Ta14WMo in P4/mmm, neutral Ta vacancy (site 2 of 5), 32-atom cell, from the pure elements by DFT (PBEsol) => defect formation enthalpy ΔHf 3.14 eV
Sr2P in R-3m, (11-20) surface, 11.1 Å film by DFT (PBEsol) => surface energy 0.60 J/m²
Sr2MgCu3As4 in P-4m2, neutral Mg vacancy, 40-atom cell by r2SCAN meta-GGA => average nearest-neighbor outward relaxation at the defect site -0.039 Å, largest displacement of a host atom 0.204 Å
LaRh6Se8 in R-3, neutral C interstitial, 30-atom cell by HSE06 hybrid DFT => density of states within about 0.4 eV of the Fermi energy 0.254 states/eV per atom
BaSrIrGa (11-20) in R3m, no. 160, d_slab = 4.3 Å by HSEsol+SOC (remark: doubtful: it includes the strain energy of another functional's geometry) => surface energy 0.55 J/m²
Sc2Zr3Ti3P4 in Pmm2 by r2SCAN+rVV10 => density of states within about 0.4 eV of the Fermi energy 0.662 states/eV per atom
hexagonal Sb2Te in P-3m1, no. 164, Nb_Sb center (site 3 of 3), 1 out of 24 by DFT (PBEsol) (remark: doubtful: it includes the strain energy of another functional's geometry) => substitution energy E_sub 2.27 eV
HfZr2Se3Te3 in P3m1, no. 156, neutral V_Zr center (next to 3 Se and 3 Te), 36-atom cell, μi = μi(pure element) by r2SCAN+D3(BJ) => defect formation enthalpy ΔHf 5.38 eV
Sc2Cu3Ga in R-3m, no. 166, Cd_Ga center, 1 out of 4 by N12 => substitution energy E_sub 1.35 eV
SrCo2O3 in Cmmm, no. 65 by DFT-LDA => theoretical band-gap energy 0.00 eV
AlGa2N3 in Cmc21, (100) surface, 4.7 Å film by r2SCAN meta-GGA => ionization potential (IP) 5.70 eV
Hf2Ta5C7 in R-3m by r2SCAN+rVV10 (remark: doubtful: it includes the strain energy of another functional's geometry) => formation energy from the elements -0.89 eV/atom
delafossite LaCuO2 in R-3m, no. 166, Pd_Cu center, 1 out of 8 by DFT (PBEsol) => total spin moment per cell 0.999 μ_B, largest on-site spin moment 0.379 μ_B
Bi2Se2Te in Immm, (100) surface, 10.6 Å film by DFT (PBEsol) => ionization potential (IP) 5.08 eV
W2IrRh in I4/mmm by PET-OMat-S (machine-learned potential) => single-crystal elastic constant C44 200.6 GPa, VRH Poisson's ratio 0.277, vL (polycrystal) 5.360 km s⁻¹, polycrystalline shear wave velocity 2.977 km s⁻¹, Debye temperature from elastic constants 399.8 K
Cd5HgSe3Te3 in P3m1, no. 156, S_Se center (site 1 of 3), 1 out of 9 by r2SCAN meta-GGA => unit-cell parameter a 4.486 Å, cell length c 21.99 Å, average of the 4 shortest interatomic distances from the doping site 2.605 Å, relative change in mean atomic volume -0.668 %
Sc3Pd2Al2Ga2 in Pm by r2SCAN meta-GGA => mean atomic volume 17.6 Å^3/atom
Nb2NiAl3 in P63/mmc, no. 194, neutral V_Al center, cell size N_atoms = 36 by r2SCAN meta-GGA => average nearest-neighbor outward relaxation at the defect site -0.028 Å, largest displacement of a host atom 0.138 Å
Ag5Al (010) in Cmmm, no. 65, d_slab = 18.1 Å by SOGGA (remark: doubtful) => density of states within about 0.2 eV of the Fermi energy 0.307 states/eV per atom
CsKTeSe in P3m1, no. 156 by SCAN => CBM effective mass 0.36 mₑ
Mn2NiGe in P4/mmm, neutral H interstitial, 32-atom cell by r2SCAN meta-GGA => largest displacement of a host atom 0.049 Å
Cd3HgZn4S8 in Pm, Au substituting for Zn (site 1 of 4), 1 in 8 by vdW-DF-cx (remark: doubtful) => total spin moment per cell 0.337 μ_B, largest on-site spin moment 0.088 μ_B
AgCuIn4 in Fmmm, no. 69, Li_Cu center, 1 out of 4 by HSE06 hybrid DFT (remark: doubtful: it includes the strain energy of another functional's geometry) => substitution energy E_sub -0.37 eV
Pb4Cd2S3Se3 (010) in C2/m, no. 12, d_slab = 6.2 Å by DFT (PBEsol) => work function φ 4.35 eV